[r2SCAN] Pt2Rh4Sc2B (space group I4/mmm), Al at the B position, site fraction 1/4: a-axis length = 5.742 angstrom, c-axis lattice parameter = 8.059 angstrom, mean distance between the dopant and its 6 nearest neighbours = 2.278 angstrom, relative change in volume per atom = 2.921 %
[r2SCAN] Ga3In4P3As4 (space group Cm), Zn at the In position (next to 3 As and 1 P), site fraction 1/12: ΔE_sub = 0.44 eV
[PBEsol] Ga4BAs4Sb(11-20) surface (space group R3m), 3.9-Å-thick slab: computed VBM–CBM gap = 1.43 eV
[PBEsol] NbFr2Br6 (space group Fm-3m): density of states within about 0.2 eV of the Fermi energy = 1.135 states/eV per atom, VRH shear modulus G = 5.97 GPa, aggregate Young's modulus Y (VRH) = 15.24 GPa, C11 = 17.05 GPa, C12 = 8.45 GPa, C44 = 7.45 GPa